Calculated properties

Formula; System; Theory; Remark; Result
HfO2/SiO2 on (001) Si0.75Ge0.25 coherently strained to silicon; "Si vacancy with added 4 H (charge 0; 3.0 Å into the Si0.75Ge0.25 from the Si0.75Ge0.25/SiO2 interface at the channel's upper face; nearest its centre are H at 1.1 Å, H at 1.1 Å and H at 1.2 Å) in a stack"; PBEsol on HSE06 geometries; "atoms' shifts narrowly missed their lab check; one small model of the interface; the alloy is an ordered stand-in"; "initial-state Ge 2p binding-energy shift caused by the defect (one atom 4.4 Å from the defect's centre) 0.01 eV; initial-state Ge 2p binding-energy shift caused by the defect (one atom 4.5 Å from the defect's centre) 0.01 eV; initial-state O 1s binding-energy shift caused by the defect (mean over 2 atoms 4.7 Å from the defect's centre) 0.01 eV"
HfO2/Ge(001) interface; "Ge dangling bond (backed by two Ge and one O) with P in place of the Ge (charge 0; 0.3 Å into the Ge from the interface; nearest its centre are P at 0.0 Å, O at 1.7 Å and Ge at 2.4 Å) in a stack"; PBEsol on HSE06 geometries; "atoms' shifts narrowly missed their lab check; one small model of the interface; includes a wider rearrangement of the stack"; "initial-state Ge 2p binding-energy shift caused by the defect (one atom 3.9 Å from the defect's centre) -0.08 eV; initial-state O 1s binding-energy shift caused by the defect (one atom 3.9 Å from the defect's centre) 0.10 eV; initial-state Ge 2p binding-energy shift caused by the defect (one atom 4.0 Å from the defect's centre) -0.03 eV; initial-state Hf 4f binding-energy shift caused by the defect (one atom 4.1 Å from the defect's centre) -0.14 eV; initial-state O 1s binding-energy shift caused by the defect (one atom 4.1 Å from the defect's centre) -0.13 eV; initial-state Ge 2p binding-energy shift caused by the defect (one atom 4.1 Å from the defect's centre) -0.02 eV"
GeO2/Ge(001) interface; "Ge dangling bond (backed by three Ge) (charge -1; 0.6 Å into the Ge from the interface; nearest its centre are Ge at 0.0 Å, Ge at 2.5 Å and Ge at 2.5 Å) in a stack"; PBEsol on HSE06 geometries; "atoms' shifts narrowly missed their lab check; one small model of the interface"; "initial-state Ge 2p binding-energy shift caused by the defect (one atom 4.3 Å from the defect's centre, the higher in value of 2 sorts there) -0.19 eV; initial-state O 1s binding-energy shift caused by the defect (one atom 4.3 Å from the defect's centre) -0.20 eV; initial-state Ge 2p binding-energy shift caused by the defect (one atom 4.4 Å from the defect's centre) -0.16 eV"